Simulation summary

clean (0001) surface of ruthenium, reaction Ru(tmm)(CO)3 → C7H5O3Ru* + H* (by C-H scission; Ru(tmm)(CO)3 = tricarbonyl(trimethylenemethane)ruthenium) at a full inhibitor layer of butanethiol (bound by BuSH → C4H9S* + ½ H2; 5.7 per nm²), 1.57 nm² supercell, gas pressure 10 Pa by transition-state theory on rev-vdW-DF2//r2SCAN+rVV10 (remark: not checked against measurements; from a constrained structure, not a true saddle; the final products' energy is unknown; the inhibitors move aside, over an unknown barrier; with estimated vibrations) -> log₁₀ of the net reaction rate per surface site (s⁻¹) at 150 °C, side reactions ignored -57.0, log₁₀ of the net reaction rate per surface site (s⁻¹) at 250 °C, side reactions ignored -46.4, log₁₀ of the net reaction rate per surface site (s⁻¹) at 350 °C, side reactions ignored -39.1
SiO2 (amorphous, Si-CH3 surface density 4.1/nm²), reaction HfCl4 → HfCl3* + Cl* (opening one of the surface's Si-O bonds), 1.45 nm² supercell, gas pressure 10 Pa by transition-state theory on r2SCAN+rVV10 (remark: this method missed its lab check on sticking probabilities; an unconfirmed saddle; may include the release of crowding strain; one patch of a glass that a learned potential made; the slab may have a lower form; with estimated vibrations) -> log₁₀ of the net reaction rate per surface site (s⁻¹) at 150 °C, side reactions ignored -12.9, log₁₀ of the net reaction rate per surface site (s⁻¹) at 250 °C, side reactions ignored -10.4, log₁₀ of the net reaction rate per surface site (s⁻¹) at 350 °C, side reactions ignored -8.7, log₁₀ of the net reaction rate per surface site (s⁻¹) at 450 °C, side reactions ignored -7.4